First-principles data

TASK gives Ge on Si's site with added H near the interface of nitrided SiO2 on the polar faces of 4H-SiC (3.2 Å into the 4H-SiC from interface 1, the Si face, (0001), of 4H-SiC against nitrided SiO2) (remark: one site in one model; the same calculation in HSE06 missed its lab check) an ε(+1/-1) − E_VBM, 4H-SiC of 1.77 eV.